Computed values

1. RuTe$_{2}$ (ruthenium ditelluride) [Pa-3, cubic], temperature: 600, bands: hse06, carriers: holes, doping: 21: AMSET (r2SCAN's bands fitted to HSE06's, with spin-orbit coupling) hole mobility at 600 K (AMSET) 32 cm2/V·s, AMSET hole mobility along the second-best axis at 600 K 32 cm2/V·s, relative contribution of polar optical phonons to hole scattering in the pure crystal at 600 K 94 %, hole POP scattering rate at 600 K (undoped crystal) 47.4 per ps, μ$_{h}$ (AMSET, p = 10²¹ cm⁻³, T = 600 K) 57 cm2/V·s, p-type conductivity from AMSET at 600 K and a carrier density of 10²¹ cm⁻³ 9134 S/cm
2. In3AsSe6 [P-1]: AMSET without the carriers' screening of phonons (r2SCAN's bands fitted to HSE06's, with spin-orbit coupling) hole mobility at 600 K (AMSET) 8 cm2/V·s, AMSET power factor S²σ at optimal hole doping at 600 K 6.0 μW/(cm K²), p-type Seebeck coefficient S (10¹⁹ cm⁻³, 600 K, AMSET) 419 μV K⁻¹, figure of merit zT at 600 K and optimal hole doping, using an assumed value of κ$_{l}$ 0.32, AMSET hole mobility along the second-best axis at 600 K 8 cm2/V·s, hole POP scattering rate at 600 K (undoped crystal) 250.9 per ps
3. lead platinum sulfide PbPtS [P2$_{1}$3, cubic], temperature: 600, bands: hse06, carriers: holes, doping: 19: AMSET without the carriers' screening of phonons (r2SCAN's bands fitted to HSE06's, with spin-orbit coupling) hole mobility at 600 K (AMSET) 184 cm2/V·s, AMSET hole mobility along the second-best axis at 600 K 184 cm2/V·s, relative contribution of polar optical phonons to hole scattering in the pure crystal at 600 K 86 %, hole POP scattering rate at 600 K (undoped crystal) 24.1 per ps, hole drift mobility μ computed using AMSET at a carrier density of 10¹⁹ cm⁻³ and 600 K 170 cm2/V·s, electrical conductivity σ computed with AMSET for 10¹⁹ cm⁻³ hole doping at 600 K 365 S/cm
4. radium telluride RaTe$_{3}$ [P-42$_{1}$m, tetragonal], temperature: 600, bands: hse06, carriers: holes, doping: 19: AMSET without the carriers' screening of phonons (r2SCAN's bands fitted to HSE06's, with spin-orbit coupling) hole mobility at 600 K (AMSET) 3 cm2/V·s, AMSET hole mobility along the second-best axis at 600 K 3 cm2/V·s, relative contribution of polar optical phonons to hole scattering in the pure crystal at 600 K 93 %, hole POP scattering rate at 600 K (undoped crystal) 315.4 per ps, hole drift mobility μ computed using AMSET at a carrier density of 10¹⁹ cm⁻³ and 600 K 2 cm2/V·s, electrical conductivity σ computed with AMSET for 10¹⁹ cm⁻³ hole doping at 600 K 4 S/cm